Calculated properties

An O atom (bonded to 1 In, 1 Ga and 2 Zn at 1.90 to 2.18 Å) in low-density a-InGaZnO4 model with ρ = 5.53 g·cm⁻³ (non-defective cell, melt-quench realization 7) was studied in HSE06 on r2SCAN geometries (remark: such values missed their lab check; a learned potential made the glass; the sign means little, as η is near 1), where its quadrupole coupling C_Q of ¹⁷O equals 1.92 MHz.
the reaction Ru(CH3C(O)CHC(CH2)O)(acac)(CO)2* → Ru(acac)(CO)2* + CH3C(O)CHC(CH2)O* on Ru(0001) precovered with 15.7 Si per nm² (1.59 nm² cell, acac: acetylacetonate) was studied in harmonic transition-state theory on RPBE//rev-vdW-DF2 (remark: the search may have missed a lower arrangement of the layer; the barrier may be far too high, as the top wasn't joined to the reactant; no saddle, as the path falls straight to the products; further bonds break past the saddle), where its log10 of the backward rate constant in s⁻¹ (300 °C, per site at unit coverages) equals -17.2.
Within r2SCAN+rVV10, a C atom (in C2H2; bonded to H and C, and to Si of the surface) of reacted C2H2 (turned into C2H3O (with OH from the slab, on Si)) on hydroxylated α-cristobalite SiO2(101) (single silanols, 4.9 OH/nm²) (adsorbed at an areal density of 0.61/nm²) (remark: other products may be lower) is found to have a bond length C-H of 1.09 Å, a bond length C-C of 1.34 Å, a bond length C-Si (to the surface) of 1.83 Å and a height above the adsorbate-free surface's top heavy atom of 0.1 Å.
a single Co adatom on Nb(1 ML, pseudomorphic)/Mo(110) was studied in r2SCAN+rVV10 (remark: functionals disagree on its spin; the added element's arrangement is assumed), where its distance to the nearest Nb atom (at its lowest site) equals 2.47 Å, its height above the clean surface's outermost atom (at its lowest site) equals 1.87 Å, its Bader charge (at its lowest site) equals -0.49 e and its magnitude of its Hirshfeld spin moment (at its lowest site) equals 1.81 μB.
Within r2SCAN+rVV10 on rev-vdW-DF2 geometries, one Pb atom on free-standing pristine monolayer 1H-NbS2 (remark: this method missed its lab check; noisy, as this method makes the sheet falsely magnetic) is found to have a binding energy (at its deepest site, against the free atom, positive if bound) of 3.70 eV and an energy relative to the free atom (at the transition state for passing through) of 2.45 eV.
HfCl4 on β-Si3N4(0001) terminated by 6.0 Si-H plus 6.0 NH per nm² (undissociated, 0.67 molecules/nm²) was studied in r2SCAN+rVV10 (remark: not checked against measurements), where its adsorption energy (negative if bound) equals -0.66 eV.
Within HSE06-D3(BJ)//r2SCAN+rVV10, the reaction Hf(CH3)3* + F* + CH4(g) → Hf(CH3)4* + HF(g) at a top Hf atom (originally bonded to 5 F and 1 O) on non-crystalline HfO2 with 6.7 F atoms per square nanometre (lateral cell area of 1.19 nm²) (remark: not checked against measurements; a state may be metastable; one patch of a glass that a learned potential made; the surface is metastable, as it has a lower form) is found to have a reaction energy of the ligand's uptake of 3.13 eV.
the dissociation of adsorbed CH3NHCHCH2 into adsorbed CH3NHCHCH and H on the Co/Si-terminated CoSi(100) surface was studied in harmonic transition-state theory on optB88-vdW//rev-vdW-DF2 (remark: the same calculation in rev-vdW-DF2 missed its lab check on barriers), where its log10 of the forward rate constant in s⁻¹ (200 °C) equals 4.9, its log10 of the forward rate constant in s⁻¹ (300 °C) equals 6.6, its log10 of the forward rate constant in s⁻¹ (400 °C) equals 7.8, its log10 of the backward rate constant in s⁻¹ (300 °C, per site at unit coverages) equals 9.1 and its log10 of the reaction probability per collision from the gas (300 °C) equals 0.0.
gaseous Zn(allyl)Me (name: (allyl)(methyl)zinc) was studied in CCSD(T)//ωB97X-D3(BJ) (remark: not checked against measurements), where its vertical ionization energy equals 8.46 eV and its adiabatic ionization energy equals 7.93 eV.
the gas-phase reaction HN(CH3)2 + cyclo[CH2SiH2CH2SiH2] → CH3N(CH3)SiH2CH2SiH2CH3 (second reactant: a molecular model of a carbosilane ring of two Si; surface modeled: a low-k organosilicate) was studied in PW6B95-D3(BJ)//ωB97X-D3(BJ) (remark: not checked against measurements), where its reaction enthalpy at 298 K equals -129.6 kJ/mol.
The band of the O-H stretch of OH bonded to two Zr (the lower in wavenumber of 2 such; one mode per cell) at the reacting site after the step O-H* + HfCl4 → O-HfCl3* + HCl on hydroxylated monoclinic ZrO2(-111), with 4.5 bridging OH per nm² (1.3 nm² cell) was studied in PBEsol (remark: the product may have lower forms), where its mean length of the stretching bonds equals 0.979 Å.
Within ωB97M-V//PBE0-D3(BJ), gaseous ReBr5 is found to have a ground-state spin multiplicity of 3.